First-principles data

dimerized Si(100) (2×1) with a monolayer of Cl, one on each dimer atom, C atom (in CH3; bonded to 3 H, and to Si of the surface) of reacted AlMe2(OiPr) (split into C4H10AlClO (with Cl from the slab, with no bond to the surface) and CH3 (on Si)), areal coverage of 0.85 per square nanometer by HSE06 ΔSCF on r2SCAN+rVV10 geometries (remark: its lab check passed, but had no case like this; other products may be lower) → C 1s core-electron binding energy (CEBE) from the adsorbate-free substrate's vacuum level on a scale anchored to one measured line 289.39 eV
zinc-blende AlP (F-43m), Cl on P's site, charge +2, no free-carrier scattering, 1e20 defects/cm³ by r2SCAN + T-matrix and Boltzmann transport (remark: this method missed its lab check on dopants that give free carriers) → phonon thermal conductivity at 300 K with the defect's mass mismatch but unchanged force constants 104 W m⁻¹ K⁻¹
beta-Ga2O3 (C2/m), interstitial H next to interstitial O, charge -1, C1 but nearly Cs symmetry, local vibrational mode: the 2nd highest of 5, a bend or wag of H across its bond to O by r2SCAN → fraction of the mode's kinetic energy localized on the defect's H atom 0.95
amorphous InGaZnO4, reaction In-O + H2O → In-OH + H-O of one molecule with one In-O bond, at one 2.12 Å bond picked for a low transition state, with the attacked In bonded to 6 O, and the leaving O to 1 Zn and 2 In at angles of 116° and 138° to the bond by PBE0-D3(BJ) on r2SCAN+rVV10 geometries (remark: not checked against measurements; a learned potential made the glass; other bonds change too; the search is unsure in glasses with a metal) → ΔE(free molecule + empty glass → pre-reaction complex) -0.21 eV
CH3CH2CH2C adsorbed on Si-terminated hexagonal MoSi2(10-11) by rev-vdW-DF2 → minimum adsorbate–surface C–Si distance 1.89 angstrom, minimum adsorbate–surface C–Mo distance 2.21 angstrom, longest C–C bond in the adsorbed species 1.54 angstrom
the reaction CH2NH* → CHNH* + H* on Al-terminated θ-CuAl2(001) by rev-vdW-DF2 → breaking C-H bond distance at the TS 1.76 angstrom, ν‡ (magnitude of the imaginary frequency, fixed slab) 359 1/cm, Bader charge on the adsorbate in the transition state (net) -1.62 e, ZPE correction to E_a,fwd -0.17 eV
step in which adsorbed H2O and adsorbed Cl react to give adsorbed HCl and adsorbed OH on Co(0001) by r2SCAN+rVV10//rev-vdW-DF2 (remark: not checked against measurements) → ΔE_rxn (species adsorbed separately) 1.14 eV
vacancy of B beside an adatom of H in free-standing monolayer h-BN by rev-vdW-DF2 (remark: an unsure charge correction; such values missed their lab check) → (−/2−) thermodynamic transition level above the valence band edge 4.92 eV, ε(-1/-2) vs. vacuum -1.05 eV